Calculated properties

ilmenite-type MgO3Si by hybrid DFT (HSE06) => theoretical Eg^dir 8.116 eV [measured: MgO3Si (enstatite, Pbca): band gap = 8.8 eV (300 K, normal-incidence specular reflectance)]
Ca3SiSe (Imma), -1% biaxial strain in the (001) plane by HSE06@PBE => theoretical Eg^dir 0.971 eV
O6PbSnSr2 (C2/m, no. 12) by HSE06@PBE => theoretical Eg^dir 1.849 eV
InO3Sc (R3c, no. 161), +0.5% biaxial strain in the (10-10) plane by DFT-PBEsol => theoretical Eg^dir 2.815 eV